Calculated properties

When the Cl-Cl pair (Cl on Cu's site) in Cu (Fm-3m) (108-site supercell) is calculated with PBEsol on rescaled r2SCAN geometries (remark: the same calculation in r2SCAN missed its lab check on indium's pairs in Cu and Ag; the two sharing one site, which wasn't tried, may be lower; the interaction reaches far, so further shells and periodic images may matter), the E_b of the most stable configuration found (E_b > 0 for attraction) is 0.556 eV.